crystal & space group & theory & atomic volume [A^3/atom] \\
\hline
PbZnS$_2$ & P3m1, No. 156 & PET-OMat-S (machine-learned potential) & 27.1 \\